First-principles data

At the DFT-r2SCAN level, Sn3AlNi12 in P4/mmm, tetragonal shows a states at the Fermi level per eV per atom of its element (Ni 3d) of 0.60, a states at the Fermi level per eV per atom of its element (Al 3p) of 0.11, a states at the Fermi level per eV per atom of its element (Sn 5s) of 0.049 and a states at the Fermi level per eV per atom of its element (Sn 5p) of 0.10.

According to DFT-r2SCAN, RhNi2La in R-3m, rhombohedral has a states at the Fermi level per eV per atom of its element (La 5d) of 0.33, a states at the Fermi level per eV per atom of its element (La 4f) of 0.047, a states at the Fermi level per eV per atom of its element (Ni 3d) of 0.61 and a states at the Fermi level per eV per atom of its element (Rh 4d) of 0.78.

At the DFT-r2SCAN level, Ru2MnTa3 in Cmmm, orthorhombic shows a states at the Fermi level per eV per atom of its element (Ta 5d) of 0.61, a states at the Fermi level per eV per atom of its element (Mn 3d) of 1.13 and a states at the Fermi level per eV per atom of its element (Ru 4d) of 0.55.

At the DFT-r2SCAN level, Pd12Fe6N in R-3m, rhombohedral shows a states at the Fermi level per eV per atom of its element (Fe 3d) of 0.70, a states at the Fermi level per eV per atom of its element (Pd 4d) of 0.34 and a states at the Fermi level per eV per atom of its element (N 2p) of 0.24.